[rev-vdW-DF2] α-cristobalite SiO2(101) with a surface NH2 density of 4.9 nm⁻², band of the symmetric N-H stretch of NH2 bonded to Si (4 modes per cell) at the reacting site after the step N-H* + HfCl4 → N-HfCl3* + HCl, cell area 1.6 nm² (remark: such values missed their lab check in r2SCAN+rVV10; one of several forms of this termination; the product may have lower forms): intensity-weighted average harmonic wavenumber = 3356 cm⁻¹
[r2SCAN+rVV10] otherwise H-terminated Si(110), loss peak (mostly the Si-H stretch of SiH bonded to three Si) in the infrared difference spectrum (after less before, reacting groups only, field normal to the surface, 20 cm-1 line width) of the step Si2H5* → SiH* + SiH4(g) (at two bonded surface atoms (Si-Si2H5 and Si-H)), cell area 1.3 nm² (remark: the product may have lower forms): harmonic frequency = 2154 cm⁻¹
[rev-vdW-DF2] (0001) surface of β-Si3N4 bearing 6.0 NH2 and 6.0 NH per square nanometer, band of the N-H stretch of weakly hydrogen-bonded NH bonded to two Si (one mode per cell) at the reacting site before the step N-H* + SiH3(NiPr2) → N-SiH3* + HNiPr2, cell area 1.5 nm² (remark: such values missed their lab check in r2SCAN+rVV10): harmonic frequency = 3260 cm⁻¹